Simulation summary

According to PET-OMat-S (machine-learned potential), SnHfO$_3$ in P2$_1$/m has an incompressibility of 79 GPa.

At the rVV10 level, Ti2AlN in P63/mmc shows an electronic DOS in a window of about ±0.2 eV centered on the Fermi energy of 0.478 states/eV per atom.

According to DSH+SOC, Pb3MgSe2Te2 in R3m has a computed E$_{gap}$ of 0.42 eV.

At the BEEF-vdW level, TiNi$_4$Ga in C2/m (remark: doubtful: the average over energy may be far from the value at the Fermi level itself, and can even change the other way) shows an electronic DOS in a window of about ±0.4 eV centered on the Fermi energy of 0.739 states/eV per atom.

According to r²SCAN, InS in Pnnm (+1% (100) biaxial strain) has a lowest Γ-point phonon frequency excluding acoustic modes (imaginary reported as negative) of 42.77 1/cm, an average high-frequency dielectric constant of 7.997 and a zero-frequency electronic refractive index (directional average) of 2.828.

According to PET-OMAD-S (machine-learned potential), Ti3Cu3NbTa in P4mm, tetragonal has an E$_{form}$ of 0.05 eV/atom.

According to HSE06, CsRbTe in P4/nmm has a computed E$_{gap}$ of 2.60 eV.

At the HSE06+D3 level, N in P42/mnm (at 3 GPa) (remark: doubtful: two programs disagree under rVV10) shows a V/N of 15.6 A^3/atom.

According to GAM, Cu$_2$InAlSeS$_3$ in P1 (remark: without LO-TO splitting) has a highest optical phonon frequency at Γ of 387 1/cm.

At the r²SCAN+rVV10 level, WZrS2Se2 in P3m1 (-0.8% biaxial strain in the (0001) plane) shows a V/N of 21.2 A^3/atom.

According to r²SCAN, AlB$_2$N$_3$ in P6$_3$mc (at a pressure of 4 GPa) has a V/N of 7.3 A^3/atom.

According to GGA-PBEsol, Hf2InN in R-3m has a V/N of 16.4 A^3/atom.

At the GW (G0W0 from r²SCAN) level, MgAs$_2$ in I4$_1$22 shows a computed min. direct gap of 1.610 eV.

According to HSE12, Pt5Mg in P4/mmm has a computed E$_{gap}$ of 0.00 eV.

According to HISS, YRe$_2$Ga$_2$C in P4/mmm has a lowest Γ-point phonon frequency excluding acoustic modes (imaginary reported as negative) of 96.33 1/cm.

According to PET-OMat-S (machine-learned potential), Zr$_4$AgAl$_3$ in I4/mmm has an elastic constant C$_{44}$ of 76.36 GPa, an isotropic Poisson ratio (VRH) of 0.342, a polycrystalline P-wave velocity of 4.947 km s⁻¹, a polycrystalline shear wave velocity of 2.425 km s⁻¹ and an elastic Debye temperature θ$_D$ of 301.4 K.

According to LDA, Cs$_2$Sb$_2$SSe$_3$ in P1 (remark: doubtful: it includes the strain energy of another functional's geometry) has an E$_{form}$ of -0.68 eV/atom.

At the r²SCAN level, YPdZnGe2 in I-4m2 shows an E$_{form}$ of -0.70 eV/atom.

At the PET-OMat-S (machine-learned potential) level, Sc$_4$S$_3$O$_3$ in C2 shows an incompressibility of 91 GPa.

According to GGA-PBEsol, SrPtGe$_3$ in I4mm has a phonon-limited basal-plane resistivity at room temperature of 17.81 micro-ohm cm, a phonon contribution to the c-axis resistivity at room temperature of 25.78 micro-ohm cm, an electron-phonon mass enhancement parameter λ of 0.396 and an electronic mean free path at room temperature of 9.167 nm.

According to LAK, SrPbTi$_2$SnO$_8$ in Cm (remark: doubtful) has an average electron effective mass of 3.76 m0.

According to HSE06, Ga$_3$InP$_3$Sb in Amm2 has a computed E$_{gap}$ of 1.02 eV.

At the r²SCAN+rVV10 level, Sn6SiS6O2 in Imm2 shows a density of 4.318 g/cm³, a nearest-neighbor distance averaged over all atoms of 2.233 Å, a unit cell dimension a of 8.007 Å, a unit cell dimension b of 8.985 Å, a c-axis length of 10.31 Å and an average distance between each O atom and its closest neighbour of 1.639 Å.

According to LDA, TaIrZn in Imm2 (remark: doubtful: it includes the strain energy of another functional's geometry) has an E$_{form}$ of -0.37 eV/atom.

According to GGA-PBEsol, Cd4HgSSe4 in R3m (+1.6% biaxial strain in the (0001) plane, other dimensions held) (remark: without LO-TO splitting) has a highest optical phonon frequency at Γ of 261 1/cm.

According to r²SCAN, CsClF$_6$ in R$\bar{3}$m has an E$_{form}$ of -1.29 eV/atom.

At the vdW-DF level, stannite Ag$_2$CoSnS$_4$ ((100) biaxial strain, ε$_∥$ = +1.6%, ε$_⊥$ = 0) (remark: doubtful: the gap is so narrow that the bands may be crossed or inverted) shows a computed E$_{gap}$ of 0.07 eV.

At the r²SCAN level, Ti$_4$SbN$_2$S in P$\bar{6}$m2 shows an electronic DOS in a window of about ±0.2 eV centered on the Fermi energy of 0.475 states/eV per atom.

According to MACE-MPA-0 (machine-learned potential), BaZrO$_3$ in I4/mcm (+1.5% [110]/[001] shear strain) has a strain energy of 0.769 meV per atom and a shear stress component of 1.100 GPa.

According to SevenNet-0 (machine-learned potential), Ga$_2$Se$_5$ in I4/m has an E$_{form}$ of -0.38 eV/atom.

At the MACE-MPA-0 (machine-learned potential) level, ScAsO$_4$ in Cmmm (remark: without LO-TO splitting) shows a highest optical phonon frequency at Γ of 747 1/cm.

At the GGA-PBEsol level, GaAl$_2$N$_2$As in Cm (at the lattice parameters of GaAl$_2$N$_2$P) shows an electronic DOS in a window of about ±0.2 eV centered on the Fermi energy of 0.099 states/eV per atom.